Simulation summary

TaRu2Pt (space group I-4m2) by DFT-PBEsol -> directionally averaged resistivity–mean free path product 11.59 10⁻¹⁶ Ω m², resistivity–mean free path product in the basal plane 11.13 10⁻¹⁶ Ω m², product of resistivity and electron mean free path along the c direction 12.64 10⁻¹⁶ Ω m², Voigt-Reuss-Hill Poisson ratio ν_VRH 0.263, polycrystalline longitudinal sound velocity 5.711 km/s, isotropic aggregate V_S 3.240 km/s
ZnAgYLa (space group P4mm) by DFT-PBEsol -> directionally averaged resistivity–mean free path product 16.31 10⁻¹⁶ Ω m², resistivity–mean free path product in the basal plane 15.89 10⁻¹⁶ Ω m², product of resistivity and electron mean free path along the c direction 17.23 10⁻¹⁶ Ω m², Voigt-Reuss-Hill Poisson ratio ν_VRH 0.329, polycrystalline longitudinal sound velocity 3.689 km/s, isotropic aggregate V_S 1.861 km/s
RuTi2 (space group P-3m1) by DFT-r2SCAN -> directionally averaged resistivity–mean free path product 13.03 10⁻¹⁶ Ω m², resistivity–mean free path product in the basal plane 12.68 10⁻¹⁶ Ω m², product of resistivity and electron mean free path along the c direction 13.82 10⁻¹⁶ Ω m²
GaPtSrBa (space group R3m) by DFT-PBEsol -> directionally averaged resistivity–mean free path product 19.40 10⁻¹⁶ Ω m², resistivity–mean free path product in the basal plane 16.91 10⁻¹⁶ Ω m², Voigt-Reuss-Hill Poisson ratio ν_VRH 0.336, polycrystalline longitudinal sound velocity 2.278 km/s, isotropic aggregate V_S 1.132 km/s, Θ_D (elastic) 116.2 K
ScYSe2 (space group R-3m) by DFT-PBEsol -> directionally averaged resistivity–mean free path product 10.81 10⁻¹⁶ Ω m², resistivity–mean free path product in the basal plane 10.95 10⁻¹⁶ Ω m², product of resistivity and electron mean free path along the c direction 10.56 10⁻¹⁶ Ω m², Voigt-Reuss-Hill Poisson ratio ν_VRH 0.309, polycrystalline longitudinal sound velocity 4.968 km/s, isotropic aggregate V_S 2.611 km/s
Sc2NO (space group R-3m) by DFT-PBEsol -> directionally averaged resistivity–mean free path product 10.66 10⁻¹⁶ Ω m², resistivity–mean free path product in the basal plane 9.930 10⁻¹⁶ Ω m², product of resistivity and electron mean free path along the c direction 12.50 10⁻¹⁶ Ω m², Voigt-Reuss-Hill Poisson ratio ν_VRH 0.209, polycrystalline longitudinal sound velocity 9.291 km/s, isotropic aggregate V_S 5.633 km/s
CuAg2Sr (space group R3m) by DFT-PBEsol -> directionally averaged resistivity–mean free path product 14.15 10⁻¹⁶ Ω m², resistivity–mean free path product in the basal plane 12.25 10⁻¹⁶ Ω m², product of resistivity and electron mean free path along the c direction 20.54 10⁻¹⁶ Ω m², Voigt-Reuss-Hill Poisson ratio ν_VRH 0.323, polycrystalline longitudinal sound velocity 3.372 km/s, isotropic aggregate V_S 1.726 km/s
NbTa2 (space group I4/mmm) by BEEF-vdW -> directionally averaged resistivity–mean free path product 4.707 10⁻¹⁶ Ω m², resistivity–mean free path product in the basal plane 4.363 10⁻¹⁶ Ω m², product of resistivity and electron mean free path along the c direction 5.587 10⁻¹⁶ Ω m², Voigt-Reuss-Hill Poisson ratio ν_VRH 0.363, polycrystalline longitudinal sound velocity 4.378 km/s, isotropic aggregate V_S 2.031 km/s
LaIrCu (space group P-6m2) by DFT-PBEsol -> directionally averaged resistivity–mean free path product 16.13 10⁻¹⁶ Ω m², resistivity–mean free path product in the basal plane 13.56 10⁻¹⁶ Ω m², product of resistivity and electron mean free path along the c direction 25.98 10⁻¹⁶ Ω m², Voigt-Reuss-Hill Poisson ratio ν_VRH 0.400, polycrystalline longitudinal sound velocity 3.647 km/s, isotropic aggregate V_S 1.491 km/s
Ti2PdN (space group R3m) by DFT-PBEsol -> directionally averaged resistivity–mean free path product 12.36 10⁻¹⁶ Ω m², resistivity–mean free path product in the basal plane 9.637 10⁻¹⁶ Ω m², product of resistivity and electron mean free path along the c direction 28.43 10⁻¹⁶ Ω m², Voigt-Reuss-Hill Poisson ratio ν_VRH 0.339, polycrystalline longitudinal sound velocity 6.434 km/s, isotropic aggregate V_S 3.177 km/s
RuPdZn2 (space group P4/mmm) by DFT-PBEsol -> directionally averaged resistivity–mean free path product 7.878 10⁻¹⁶ Ω m², resistivity–mean free path product in the basal plane 7.826 10⁻¹⁶ Ω m², product of resistivity and electron mean free path along the c direction 7.984 10⁻¹⁶ Ω m², Voigt-Reuss-Hill Poisson ratio ν_VRH 0.339, polycrystalline longitudinal sound velocity 5.184 km/s, isotropic aggregate V_S 2.560 km/s
ZnScIrPt (space group F-43m) by DFT-PBEsol -> directionally averaged resistivity–mean free path product 23.42 10⁻¹⁶ Ω m²
ZnRhSr (space group P-6m2) by DFT-PBEsol -> directionally averaged resistivity–mean free path product 17.56 10⁻¹⁶ Ω m², resistivity–mean free path product in the basal plane 13.99 10⁻¹⁶ Ω m², product of resistivity and electron mean free path along the c direction 35.76 10⁻¹⁶ Ω m², Voigt-Reuss-Hill Poisson ratio ν_VRH 0.326, polycrystalline longitudinal sound velocity 3.926 km/s, isotropic aggregate V_S 1.997 km/s
YLaCa2 (space group P4mm) by DFT-PBEsol -> directionally averaged resistivity–mean free path product 20.35 10⁻¹⁶ Ω m², resistivity–mean free path product in the basal plane 20.35 10⁻¹⁶ Ω m², product of resistivity and electron mean free path along the c direction 20.35 10⁻¹⁶ Ω m², Voigt-Reuss-Hill Poisson ratio ν_VRH 0.271, polycrystalline longitudinal sound velocity 3.471 km/s, isotropic aggregate V_S 1.946 km/s
Al2ZrGe (space group I4/mmm) by DFT-PBEsol -> directionally averaged resistivity–mean free path product 13.79 10⁻¹⁶ Ω m², resistivity–mean free path product in the basal plane 15.47 10⁻¹⁶ Ω m², product of resistivity and electron mean free path along the c direction 11.34 10⁻¹⁶ Ω m², Voigt-Reuss-Hill Poisson ratio ν_VRH 0.232, polycrystalline longitudinal sound velocity 6.311 km/s, isotropic aggregate V_S 3.728 km/s
ZrAl2Ga (space group P4/mmm) by DFT-PBEsol -> directionally averaged resistivity–mean free path product 9.123 10⁻¹⁶ Ω m², resistivity–mean free path product in the basal plane 9.454 10⁻¹⁶ Ω m², product of resistivity and electron mean free path along the c direction 8.527 10⁻¹⁶ Ω m², Voigt-Reuss-Hill Poisson ratio ν_VRH 0.269, polycrystalline longitudinal sound velocity 5.868 km/s, isotropic aggregate V_S 3.299 km/s
AuRhLa2 (space group R3m) by DFT-PBEsol -> directionally averaged resistivity–mean free path product 28.08 10⁻¹⁶ Ω m², resistivity–mean free path product in the basal plane 27.42 10⁻¹⁶ Ω m², product of resistivity and electron mean free path along the c direction 29.48 10⁻¹⁶ Ω m², Voigt-Reuss-Hill Poisson ratio ν_VRH 0.361, polycrystalline longitudinal sound velocity 3.251 km/s, isotropic aggregate V_S 1.515 km/s
NbRu2Cu (space group P4/mmm) by DFT-PBEsol -> directionally averaged resistivity–mean free path product 7.451 10⁻¹⁶ Ω m², resistivity–mean free path product in the basal plane 6.432 10⁻¹⁶ Ω m², product of resistivity and electron mean free path along the c direction 10.91 10⁻¹⁶ Ω m², Voigt-Reuss-Hill Poisson ratio ν_VRH 0.313, polycrystalline longitudinal sound velocity 6.125 km/s, isotropic aggregate V_S 3.195 km/s
ZnPd2Sc (space group P4/mmm) by DFT-PBEsol -> directionally averaged resistivity–mean free path product 11.87 10⁻¹⁶ Ω m², resistivity–mean free path product in the basal plane 18.53 10⁻¹⁶ Ω m², product of resistivity and electron mean free path along the c direction 6.900 10⁻¹⁶ Ω m², Voigt-Reuss-Hill Poisson ratio ν_VRH 0.382, polycrystalline longitudinal sound velocity 4.651 km/s, isotropic aggregate V_S 2.030 km/s
TiTaAuC (space group R3m) by DFT-PBEsol -> directionally averaged resistivity–mean free path product 42.49 10⁻¹⁶ Ω m², resistivity–mean free path product in the basal plane 35.57 10⁻¹⁶ Ω m², product of resistivity and electron mean free path along the c direction 69.58 10⁻¹⁶ Ω m², Voigt-Reuss-Hill Poisson ratio ν_VRH 0.327, polycrystalline longitudinal sound velocity 4.849 km/s, isotropic aggregate V_S 2.457 km/s
NiRu2 (space group P-3m1) by DFT-PBEsol -> directionally averaged resistivity–mean free path product 4.352 10⁻¹⁶ Ω m², resistivity–mean free path product in the basal plane 3.857 10⁻¹⁶ Ω m², product of resistivity and electron mean free path along the c direction 5.853 10⁻¹⁶ Ω m², Voigt-Reuss-Hill Poisson ratio ν_VRH 0.286, polycrystalline longitudinal sound velocity 6.478 km/s, isotropic aggregate V_S 3.546 km/s
ScZnS2 (space group R-3m) by DFT-PBEsol -> directionally averaged resistivity–mean free path product 17.66 10⁻¹⁶ Ω m², resistivity–mean free path product in the basal plane 19.87 10⁻¹⁶ Ω m², product of resistivity and electron mean free path along the c direction 14.44 10⁻¹⁶ Ω m², Voigt-Reuss-Hill Poisson ratio ν_VRH 0.262, polycrystalline longitudinal sound velocity 5.857 km/s, isotropic aggregate V_S 3.327 km/s
Ru2GeGa (space group P4/mmm) by DFT-PBEsol -> directionally averaged resistivity–mean free path product 7.980 10⁻¹⁶ Ω m², resistivity–mean free path product in the basal plane 7.941 10⁻¹⁶ Ω m², product of resistivity and electron mean free path along the c direction 8.057 10⁻¹⁶ Ω m², Voigt-Reuss-Hill Poisson ratio ν_VRH 0.337, polycrystalline longitudinal sound velocity 5.681 km/s, isotropic aggregate V_S 2.818 km/s
Zr2InAl (space group I-4m2) by DFT-PBEsol -> directionally averaged resistivity–mean free path product 20.63 10⁻¹⁶ Ω m², resistivity–mean free path product in the basal plane 29.73 10⁻¹⁶ Ω m², product of resistivity and electron mean free path along the c direction 12.79 10⁻¹⁶ Ω m², Voigt-Reuss-Hill Poisson ratio ν_VRH 0.325
ZnPdCaGe (space group R3m) by DFT-PBEsol -> directionally averaged resistivity–mean free path product 14.04 10⁻¹⁶ Ω m², resistivity–mean free path product in the basal plane 12.91 10⁻¹⁶ Ω m², product of resistivity and electron mean free path along the c direction 17.04 10⁻¹⁶ Ω m², Voigt-Reuss-Hill Poisson ratio ν_VRH 0.323, polycrystalline longitudinal sound velocity 4.158 km/s, isotropic aggregate V_S 2.128 km/s
ZnCu3W2 (space group P4/mmm) by DFT-PBEsol (remark: doubtful: two programs disagree under PBEsol) -> directionally averaged resistivity–mean free path product 8.622 10⁻¹⁶ Ω m², product of resistivity and electron mean free path along the c direction 15.90 10⁻¹⁶ Ω m²
AlGaNiPd (space group P4mm) by DFT-PBEsol -> directionally averaged resistivity–mean free path product 8.153 10⁻¹⁶ Ω m², resistivity–mean free path product in the basal plane 7.960 10⁻¹⁶ Ω m², product of resistivity and electron mean free path along the c direction 8.569 10⁻¹⁶ Ω m², Voigt-Reuss-Hill Poisson ratio ν_VRH 0.361, polycrystalline longitudinal sound velocity 5.370 km/s, isotropic aggregate V_S 2.506 km/s
ZnAu2Ti (space group P4/mmm), in the ScAu2Zn lattice by DFT-r2SCAN -> directionally averaged resistivity–mean free path product 10.78 10⁻¹⁶ Ω m², resistivity–mean free path product in the basal plane 10.77 10⁻¹⁶ Ω m², product of resistivity and electron mean free path along the c direction 10.79 10⁻¹⁶ Ω m²
MgHf2Zn (space group P4mm) by DFT-PBEsol -> directionally averaged resistivity–mean free path product 12.73 10⁻¹⁶ Ω m², resistivity–mean free path product in the basal plane 10.49 10⁻¹⁶ Ω m², Voigt-Reuss-Hill Poisson ratio ν_VRH 0.261, polycrystalline longitudinal sound velocity 3.921 km/s, isotropic aggregate V_S 2.229 km/s, Θ_D (elastic) 274.4 K
AlGaNiAg (space group P4mm) by DFT-PBEsol -> directionally averaged resistivity–mean free path product 10.69 10⁻¹⁶ Ω m², resistivity–mean free path product in the basal plane 10.42 10⁻¹⁶ Ω m², product of resistivity and electron mean free path along the c direction 11.28 10⁻¹⁶ Ω m², Voigt-Reuss-Hill Poisson ratio ν_VRH 0.384, polycrystalline longitudinal sound velocity 4.613 km/s, isotropic aggregate V_S 2.002 km/s
InAuPtBa (space group R3m) by DFT-PBEsol -> directionally averaged resistivity–mean free path product 15.29 10⁻¹⁶ Ω m², resistivity–mean free path product in the basal plane 12.09 10⁻¹⁶ Ω m², product of resistivity and electron mean free path along the c direction 32.58 10⁻¹⁶ Ω m², Voigt-Reuss-Hill Poisson ratio ν_VRH 0.322, polycrystalline longitudinal sound velocity 2.980 km/s, isotropic aggregate V_S 1.527 km/s
Cu2NiPt (space group I4/mmm) by DFT-PBEsol -> directionally averaged resistivity–mean free path product 6.793 10⁻¹⁶ Ω m², resistivity–mean free path product in the basal plane 5.993 10⁻¹⁶ Ω m², product of resistivity and electron mean free path along the c direction 9.266 10⁻¹⁶ Ω m², energy relative to the P4/mmm phase 5.02 meV atom⁻¹, Voigt-Reuss-Hill Poisson ratio ν_VRH 0.368, polycrystalline longitudinal sound velocity 4.750 km/s